hybrid DFT (HSE06) gives HfYONTe (P-3m1) a calculated smallest direct band-gap energy E_g,dir of 1.18 eV.
hybrid DFT (HSE06) predicts that calcite-type chromium(III) borate has a calculated smallest direct band-gap energy E_g,dir of 4.61 eV.
hybrid DFT (HSE06) predicts that magnesium polonide (P63mc) has a calculated smallest direct band-gap energy E_g,dir of 1.90 eV.
hybrid DFT (HSE06) predicts that LiBiSe2 (R-3m) has a calculated smallest direct band-gap energy E_g,dir of 1.54 eV.
hybrid DFT (HSE06) gives Mg2SrTeO6 (C2/m) a calculated smallest direct band-gap energy E_g,dir of 5.36 eV.
DFT (r2SCAN) gives Sm2B4O9 (P-1) (remark: 4f levels left out) a calculated smallest direct band-gap energy E_g,dir of 6.09 eV.
hybrid DFT (HSE06) predicts that NaGeNbO5 (Cc) has a calculated smallest direct band-gap energy E_g,dir of 4.74 eV and a calculated band gap with SOC of 4.73 eV.
hybrid DFT (HSE06) predicts that WZnN2 (R3m) has a calculated smallest direct band-gap energy E_g,dir of 1.93 eV, a theoretical density of 11.00 g/cm³ and a decomposition energy ΔE_d (compound minus competing phases) of 10 meV per atom.
HSE06+D3 gives zinc-blende technetium mononitride a calculated smallest direct band-gap energy E_g,dir of 0.73 eV, a theoretical density of 8.18 g/cm³ and a decomposition energy ΔE_d (compound minus competing phases) of 331 meV per atom.
DFT (r2SCAN) gives Ag3LiSi2P4 (C2) a calculated smallest direct band-gap energy E_g,dir of 0.59 eV.
r2SCAN+rVV10 gives Sc2TeS2 (Immm) a calculated smallest direct band-gap energy E_g,dir of 1.53 eV.
hybrid DFT (HSE06) predicts that NbTiCdAgO6 (R3) has a calculated smallest direct band-gap energy E_g,dir of 3.72 eV, a calculated band gap with SOC of 3.56 eV, a theoretical density of 6.45 g/cm³ and a decomposition energy ΔE_d (compound minus competing phases) of 62 meV per atom.
hybrid DFT (HSE06) predicts that Na2GaAlSn4 (P21) has a calculated smallest direct band-gap energy E_g,dir of 0.91 eV.
hybrid DFT (HSE06) gives Bi2Nb3Te5 (R3m) a calculated smallest direct band-gap energy E_g,dir of 1.14 eV.
hybrid DFT (HSE06) gives HgZn3Te4 (I-42m) a calculated smallest direct band-gap energy E_g,dir of 1.63 eV and a calculated band gap with SOC of 1.33 eV.
hybrid DFT (HSE06) gives In10Cs3Sb7 (Cc) a calculated smallest direct band-gap energy E_g,dir of 0.59 eV.